{"formula": "In6N3PAs2", "sg": "No. 157", "case": "external pressure of 2 GPa", "xc": "r²SCAN", "cell parameter a [angstrom]": 6.655, "length of lattice vector c [angstrom]": 6.454, "crystallographic density D_x [g/cc]": 6.117, "mean nearest-neighbor separation [angstrom]": 2.275, "shortest N–neighbor distance in the first coordination shell [angstrom]": 2.158, "longest N bond length in the first coordination shell [angstrom]": 2.289}
{"formula": "AgCd2Fe", "sg": "No. 123", "xc": "PBEsol", "cell parameter a [angstrom]": 2.867, "length of lattice vector c [angstrom]": 8.090, "crystallographic density D_x [g/cc]": 9.700, "mean nearest-neighbor separation [angstrom]": 2.800, "shortest Ag–neighbor distance in the first coordination shell [angstrom]": 2.867, "longest Ag bond length in the first coordination shell [angstrom]": 2.953}